Rh(100): cyclo[C(CHO)CHCHCHCH]* → cyclo[C(CO)CHCHCHCH]* + H* by harmonic transition-state theory on RPBE//rev-vdW-DF2 => log10(k1/s⁻¹), forward step, T = 200 °C 5.8, log10(k1/s⁻¹), forward step, T = 300 °C 7.1, log10(k1/s⁻¹), forward step, T = 400 °C 8.0, log10(k_rev/s⁻¹) at 300 °C, per site at unit coverages 4.4
*MoO₂F₂ → *MoOF₂ + *O on Mo(110) predosed with boron to 23.2 atoms nm⁻², simulation cell of 1.12 nm² in the surface plane by harmonic transition-state theory on optB88-vdW//rev-vdW-DF2 (remark: the same calculation in rev-vdW-DF2 missed its lab check on clean surfaces' barriers; may be too fast, as any rise to the separated fragments isn't counted) => log10(k1/s⁻¹), forward step, T = 200 °C 5.4, log10(k1/s⁻¹), forward step, T = 300 °C 6.7, log10(k1/s⁻¹), forward step, T = 400 °C 7.6, log10 of the probability of reaction per surface impingement from the gas at 300 °C 0.0
(CH₃)₂NNH₂* dissociation into N(CH₃)₂* and NH₂* on Cl-precovered Ir(111) (7.8 Cl/nm²), simulation cell of 1.03 nm² in the surface plane by harmonic transition-state theory on RPBE//rev-vdW-DF2 (remark: the barrier may be too high, as the path starts above the reactants' lowest state; the saddle has no imaginary mode on a rigid slab; the layer rearranges into a higher form than its reference, and a lower one may exist; the search may have missed a lower arrangement of the layer; may be too fast, as any rise to the separated fragments isn't counted; the reactant is unbound in this method, so this means little) => log10(k1/s⁻¹), forward step, T = 200 °C -2.8, log10(k1/s⁻¹), forward step, T = 300 °C 0.1, log10(k1/s⁻¹), forward step, T = 400 °C 2.2
the reaction CH3CH2I* → CH3CHI* + H* on Ru(0001) precovered with 1.3 hfac per nm², 1.59 nm² cell, hfac: hexafluoroacetylacetonate by harmonic transition-state theory on optB88-vdW//rev-vdW-DF2 (remark: the same calculation in rev-vdW-DF2 missed its lab check on clean surfaces' barriers; only an estimate, as no saddle converged; further bonds break past the saddle) => log10(k1/s⁻¹), forward step, T = 200 °C 6.6, log10(k1/s⁻¹), forward step, T = 300 °C 7.6, log10(k1/s⁻¹), forward step, T = 400 °C 8.3, log10(k_rev/s⁻¹) at 300 °C, per site at unit coverages 6.4